First-principles data

ZnAlPS [R3m]
functional: DFT (LDA)
remark: doubtful: it includes the strain energy of another functional's geometry
enthalpy of formation: -0.76 eV/atom

CsRbV₂N₄ [F4̄3m]
functional: hybrid DFT (HSE06)
enthalpy of formation: -0.80 eV/atom

infinite-layer CaCuO₂
functional: DFT (r2SCAN)
enthalpy of formation: -1.99 eV/atom

La₂CuAl₇ [P4mm]
functional: DFT (LDA)
enthalpy of formation: -0.42 eV/atom